Computed values

Calculations on the initial uptake of Mo(CO)6 after the inhibitor iodoethane (100 Pa; a full layer wherever it stays) on bare W(110) against amorphous Si3N4 having 4.3 NH2 and 4.3 NH sites per nm² (gas-phase precursor at a pressure of 10 Pa) with transition-state theory on r2SCAN+rVV10 (no better than guessing on published processes) (remark: this method missed its lab check on sticking probabilities; first steps on ideal surfaces, not a film's selectivity; one patch of a glass that a learned potential made; the slab has a lower form; this approach missed its lab check on selectivity; uptake on W(110) is rough) yield a log10 of the W(110)/Si3N4 uptake rate ratio at 150 °C of 4.6 and a log10 of the W(110)/Si3N4 uptake rate ratio at 250 °C of 2.6.